Calculated properties

gaseous NiCl2(NH3)⁺, doublet, cation of: amminedichloronickel by ωB97X-D3(BJ) (remark: a ground state's spin is unsure) -> zero-point energy 1.129 eV, lowest harmonic wavenumber 49 cm-1, highest harmonic wavenumber 3552 cm-1
hydroxylated (0001) slab of wurtzite ZnO (bridging OH: 5.6 nm⁻²), surface O atom (bonded to 3 Zn, and to Zn of the adsorbate; level with the adsorbate-free surface's top heavy atom) beside the adsorbed product of the step O-H* + ZnEt2 → O-ZnEt* + C2H6, coverage 0.92 × 10¹⁴ cm⁻² by r2SCAN ΔSCF on r2SCAN+rVV10 geometries (remark: its lab check passed, but had no case like this; the slab has an unscreened polarization field; the slab's own field lowers the top's lines by roughly 0.2 eV against the substrate's; the product may have lower forms) -> core-level O 1s binding energy (from the vacuum level of the adsorbate-free surface, calibrated to one measured line) 532.57 eV, core-level O 1s binding-energy shift (relative to the substrate's own line) -0.71 eV, initial-state part of the O 1s shift (relative to the substrate's own line) -0.59 eV
amorphous InGaZnO$_{4}$ capped with amorphous Al$_{2}$O$_{3}$, Zn atom (bonded to 5 O at 1.97 to 2.28 Å; 6.8 Å into the amorphous InGaZnO4 from the interface) in a stack by HSE06 (remark: one small model of the interface) -> intrinsic-atomic-orbital (IAO) charge of Zn (ground state) 1.53 e
reaction [Sn(OH)$_{6}$]²⁻ + C$_{2}$H$_{2}$O$_{4}$ ⇌ [Sn(C$_{2}$O$_{4}$)(OH)$_{4}$]²⁻ + 2 H$_{2}$O in aqueous solution, ligand, in any protonation state: oxalate by ωB97M-V/C-PCM//B3LYP-D4 with no outer waters (remark: not checked against measurements, and ωB97M-V/SMD's mean absolute error on binding constants is 8.1 log units) -> log10 of the equilibrium constant at 25 °C 26.8
Ta_5 on TiN(111) whose next N layer is fully replaced by O, lowest-lying isomer found, unreacted with the support by PBEsol (remark: the same calculation in r2SCAN+rVV10 missed its lab check; a much lower form may have been missed; a larger cell may hold a lower, longer shape; rests on an intact structure that is metastable against reacting with the surface; a cluster reacted with the surface in this method; an idealized termination; the flat form isn't level) -> energy to detach one atom as an isolated adatom 0.47 eV
Al(CH3)2 adsorbed on Al-terminated θ-CuAl2(001) precovered with 6.8 CH3 per nm², 1.46 nm² cell by rev-vdW-DF2 (remark: the surface itself rearranges; the layer rearranges into a higher form than its reference, and a lower one may exist) -> shortest bond from adsorbate Al to surface Al 2.65 Å, longest Al-C bond length within the adsorbate 1.99 Å, longest C-H bond length within the adsorbate 1.11 Å
calcium- and hafnium-codoped wurtzite AlN, with 8.33% and 8.33% of cation sites occupied, respectively, (0001) film, +1% biaxial strain, one Al$_{40}$Ca$_{4}$Hf$_{4}$N$_{48}$ SQS, single-domain by r2SCAN (remark: not checked against measurements) -> elastic constant C11 317 GPa, elastic constant C12 126 GPa, elastic constant C13 113 GPa, elastic constant C33 267 GPa, elastic constant C44 106 GPa
oxidation of the In–N bond in the InN cluster model InCl$_{2}$(H$_{2}$O)-NH$_{2}$ by H$_{2}$O$_{2}$ in aqueous solution, reactants plus 3 explicit H2O, etchant conc. 1 M, multistep oxidative route by ωB97M-V/SMD//B3LYP-D4 (remark: this method missed its lab check; includes the metal's uptake of water; the metal may hold too few waters) -> Gibbs energy of the reactant complex relative to the separated reactants (25 °C) 3.7 kJ/mol, Gibbs energy of the intermediate relative to the separated reactants (with the bond whole and a new group other than water on the metal, 25 °C) -8.6 kJ/mol, Gibbs energy of the product complex relative to the separated reactants (25 °C) -86.4 kJ/mol
a-InZnO (In:Zn = 1:5), metal atom (of those within 4 Å) whose 1s level changes most at an O vacancy (charge +2) by r2SCAN ΔSCF (remark: not checked against measurements; a learned potential made the glass; some sites include a lasting rearrangement of the glass) -> scatter (1σ) of the core-level Zn 2p binding-energy shift (over 7 sites where that is Zn) 0.39 eV
4H-SiC(0001), with one OH on each top Si atom, O atom (bonded to C and Hf; accepting an H bond from O; one of 4 alike) of intact adsorbed Hf(OMe)4, coverage 1.02 per nm² by PBEsol ΔSCF on r2SCAN+rVV10 geometries (remark: its lab check passed, but had no case like this; an idealized termination) -> core-level O 1s binding energy (from the vacuum level of the adsorbate-free surface, calibrated to one measured line) 535.75 eV
SrCu$_{2}$As$_{2}$ (space group #139), r²SCAN geometry by PBEsol -> product ρλ of resistivity and mean free path (constant mean free path, along a) 15.8 ×10⁻¹⁶ Ω m², product ρλ of resistivity and mean free path (constant mean free path, along c) 18.3 ×10⁻¹⁶ Ω m², product ρλ of resistivity and mean free path (constant mean free path, from the conductivity's mean over directions) 16.6 ×10⁻¹⁶ Ω m²
YRu2Ge2 (space group I4/mmm), r2SCAN structure by r2SCAN -> ballistic conductance per area (across the (001) plane) 0.609 ×10¹⁵ S/m², ballistic conductance per area (across the (100) plane) 0.433 ×10¹⁵ S/m², ballistic conductance per area (across the (110) plane) 0.421 ×10¹⁵ S/m², ballistic conductance per area (across the (101) plane) 0.470 ×10¹⁵ S/m², ballistic conductance per area (across the (111) plane) 0.427 ×10¹⁵ S/m²
bare Mo(110), inhibitor layer of 1,3-diisopropylimidazol-2-ylidene (bound by IiPr → C9H15N2* + ½ H2), 1.54 nm² cell by optB88-vdW//r2SCAN+rVV10 (remark: r2SCAN+rVV10 missed its lab check on layers' densities and losses) -> reaction energy per added molecule (from 0 to 0.7 per nm²) -3.27 eV, reaction energy per added molecule (from 0.7 to 1.3 per nm²) -2.97 eV, reaction energy per added molecule (from 1.3 to 2 per nm²) -1.60 eV
Cu2O(100) with 5.6 bridging OH per nm² (a model of copper's native oxide), carrying the product of Mo(CO)6 → Mo(CO)5* + CO, reaction Mo(CO)5* + H2 → Mo(CO)4(H2)* + CO, 1.43 nm² slab cell, gas phase at 10 Pa by transition-state theory on r2SCAN+rVV10 (remark: not checked against measurements; a lower path may exist; the ligand could probably leave far faster unaided) -> log10 of the prefactor of the reaction from the adsorbed state in s⁻¹ (250 °C) 13.0, log10 of the rate constant of the reaction from the adsorbed state in s⁻¹ (250 °C) 1.8
bare TiN(100) versus amorphous SiO2 with 4.1 OH per nm², initial uptake of bis(tert-butylimido)bis(dimethylamido)molybdenum after the inhibitor (dimethylamino)trimethylsilane (100 Pa; a full layer wherever it stays), precursor at 10 Pa by transition-state theory on optB88-vdW//r2SCAN+rVV10 (no better than guessing on published processes) (remark: r2SCAN+rVV10 missed its lab check on sticking probabilities; first steps on ideal surfaces, not a film's selectivity; one patch of a glass that a learned potential made; the slab has a lower form; this approach missed its lab check on selectivity; uptake on SiO2 is rough; uptake on TiN(100) may be too high) -> log10 of the uptake rate on TiN(100) over that on SiO2 (150 °C) 26.7, log10 of the uptake rate on TiN(100) over that on SiO2 (250 °C) 23.9
NiSi$_{2}$ (space group #225), suspended (111)-oriented film, 4.97 nm in thickness,, 48 atomic layers thick, terminated on each side by Si 0.78 Å above the next Ni plane before relaxation, current in the [10$\bar{1}$] direction at 300 K by RPBE on rescaled r2SCAN geometries (remark: not checked against measurements) -> ballistic conductance per width (Fermi level shifted by -0.2 eV) 29.0 G₀/nm, ballistic conductance per width (Fermi level shifted by -0.1 eV) 32.1 G₀/nm, ballistic conductance per width (Fermi level shifted by +0.1 eV) 34.0 G₀/nm, ballistic conductance per width (Fermi level shifted by +0.2 eV) 35.5 G₀/nm